First-principles data

LaNi2Ga2 (space group I4/mmm) by DFT-r2SCAN → electrons per atom (filled shells, La 5d) 2.2, band centre from the Fermi level (filled shells, La 5d) -2.43 eV, electrons per atom (filled shells, La 4f) 0.2, band centre from the Fermi level (filled shells, La 4f) -1.57 eV, electrons per atom (filled shells, Ni 3d) 8.8, band centre from the Fermi level (filled shells, Ni 3d) -1.82 eV